Simulation summary

According to PBEsol, a (010) film of CaZrO3 (about 10 Å thick (on the ordered crystal's own axes), with Zn for the outermost Ca) has an avg. NN distance r_NN of 2.054 angstrom, a thickness t measured between outermost atomic centres of 8.187 angstrom and a separation between a replacement atom and the closest atom in the rest of the thin film of 1.983 angstrom.

According to HSE12s, InAl2As3 (space group Pmn2_1, #31) has a calculated largest gap near E_F of 1.692 eV and a calculated ε(lowest unoccupied) − ε(highest occupied) of 1.692 eV.

According to PET-OMat-S (machine-learned potential), neutral interstitial H in W2MnB2 (space group P4/mbm, #127) (vs. pure elements, 30 atoms/cell) (remark: not the ground state) has an energy of formation of 0.52 eV.

At the HSE06 level, Te substituting for Se in Pd5InSe (space group P4/mmm) (1 in 4) shows an electronic density of states near the Fermi level (within about 0.4 eV) of 0.312 states/eV per atom.

At the PBEsol+DMFT level, CoPt4Zn (110) (space group P4/mmm, #123) (d_slab = 3.9 Å) shows a largest local d moment surviving at long times in the paramagnet of 1.863 Bohr magnetons and a maximum equal-time d-shell moment of 2.032 Bohr magnetons.

According to r2SCAN, Sc2Co3Al (space group P6_3/mmc, #194) has an elastic modulus C33 of 235.8 GPa, an elastic modulus C44 of 37.11 GPa, a Voigt-Reuss-Hill Poisson ratio ν_VRH of 0.326, a polycrystalline longitudinal sound velocity of 6.213 km s⁻¹, a v_t (polycrystal) of 3.160 km s⁻¹ and a θ_D from the mean sound velocity of 438.6 K.

According to r2SCAN, RbCdGeAs2 (110) (space group P-1, #2) (d_slab = 12.5 Å) has a surface formation energy of 0.31 J m⁻².

According to r2SCAN, AlSn5Ge8Te14 (space group P1, #1) (dopants on nearby sites) (remark: doubtful) has a pair interaction energy (negative = attractive) of -0.260 eV.

According to r2SCAN, W2GeSi3 (001) (space group P2_1/m, #11) (d_slab = 7.9 Å) has an avg. NN distance r_NN of 2.473 angstrom, a z_max − z_min of the slab's atomic positions of 7.356 angstrom and a minimum distance between any two atoms of 2.375 angstrom.

According to HSE06, Mn3Ir2Pt10Ga (space group Pmm2, #25) (dopants on nearby sites) (remark: doubtful: it includes the strain energy of another functional's geometry) has a pair interaction energy (negative = attractive) of -0.107 eV.

At the PBEsol level, a neutral vacancy on the Mg sublattice in MgSc2Ru4Al (space group P4/mmm, #123) (supercell of 32 atoms) shows an electronic density of states near the Fermi level (within about 0.4 eV) of 1.033 states/eV per atom.

According to r2SCAN, In2Al2BAs5 (space group R3m, #160) has a unit cell dimension a of 4.024 angstrom, a length of lattice vector c of 49.87 angstrom, a density ρ of 4.767 g/cc, an avg. NN distance r_NN of 2.404 angstrom and a minimum distance between any two atoms of 2.076 angstrom.

At the r2SCAN level, neutral interstitial H in Rb2AgCuBr4Cl2 (space group I4/mmm, #139) (vs. pure elements, 40 atoms/cell) (remark: doubtful) shows an energy of formation of 0.24 eV.

According to HSE06, Ag3Cu2 (110) (space group I4/mmm, #139) (d_slab = 4.0 Å) has a WF of 4.39 eV.

At the optB88-vdW level, substitutional Ti on the Si site in β1-Ni3Si (1/8 substitution) (remark: doubtful: it includes the strain energy of another functional's geometry) shows a substitutional energy of -0.28 eV.

According to PBEsol, a neutral vacancy on the I sublattice (next to 3 K, 2 Na and 1 Tl) in K2NaTlI4 (space group P2/m, #10) (supercell of 32 atoms) has a calculated largest gap near E_F of 2.412 eV and a calculated ε(lowest unoccupied) − ε(highest occupied) of 0.378 eV.

At the r2SCAN+D3(BJ) level, NbMo3Se8 (space group P-6m2, #187) shows an electronic density of states near the Fermi level (within about 0.4 eV) of 0.223 states/eV per atom.

According to HSE06, the (110) surface of Ti2MoCu (space group P4/mmm) (8.9 Å film) (remark: doubtful: it includes the strain energy of another functional's geometry) has a surface formation energy of 2.20 J m⁻².

At the HSE06 level, Ni3CuSn3 (010) (space group Cm, #8) (d_slab = 8.1 Å) (remark: doubtful: it includes the strain energy of another functional's geometry) shows a surface formation energy of 1.13 J m⁻².

According to HSEsol, GaAl2AsSb2 (010) (space group Cm, #8) (d_slab = 4.2 Å) has a valence band maximum below the vacuum level of 5.64 eV.

According to HSE06+BSE, GaAl4N5 (space group I4/m, #87) has a RI at 589 nm (incl. excitons) of 2.381.

At the HSE06 level, As substituting for S (site 4 of 4) in a sheet of WMo4S4Se6 (25% As) (remark: doubtful) shows a maximum local spin moment of 0.000 Bohr magnetons.

At the r2SCAN level, Cs2PbCl2At2 (space group I4/mmm) shows a unit cell dimension a of 5.732 angstrom and a length of lattice vector c of 19.48 angstrom.

At the HSE12s level, La2Zr3Zn2 (space group R3m, #160) shows an electronic density of states near the Fermi level (within about 0.2 eV) of 0.645 states/eV per atom.

According to PBEsol, Hg3Zn3Se3STe2 (space group Cm, #8) has an enthalpy of formation of -0.34 eV per atom.

According to HISS, Sc5GeTe5 (100) (space group C2/m, #12) (d_slab = 18.1 Å) (remark: doubtful: it includes the strain energy of another functional's geometry) has a surface formation energy of 1.00 J m⁻².

At the HSE06+D3 level, a nanosheet of ScClI2 (space group C2/m, #12) (number of layers: 2) shows a calculated E_gap of 3.40 eV.

According to HISS, Ca3Ni4In4 (001) (space group I-43m, #217) (d_slab = 11.5 Å) has a calculated E_gap of 0.00 eV.

According to PBEsol, substitutional S on the Sb site in Ba2HgSbBi (space group Cmc2_1, #36) (1/6 substitution) has a calculated ε(lowest unoccupied) − ε(highest occupied) of 0.000 eV.

At the PBEsol level, RuCoCuAl (space group F-43m, #216) shows an electronic density of states near the Fermi level (within about 0.4 eV) of 1.136 states/eV per atom, a spin polarization near E_F of -33.57 % and a maximum local spin moment of 1.004 Bohr magnetons.

At the PBEsol level, LaPdSn (space group P-62m) shows a calculated E_gap of 0.00 eV.

At the PBEsol+SOC level, Fe4MnSi7 (space group C2/m) (far pair) shows an electronic density of states near the Fermi level (within about 0.4 eV) of 0.460 states/eV per atom, a net magnetic moment of the simulation cell (spin only) of 7.35 Bohr magnetons, a maximum local spin moment of 3.045 Bohr magnetons and a max. abs. orbital moment on a single atom of 0.017 Bohr magnetons.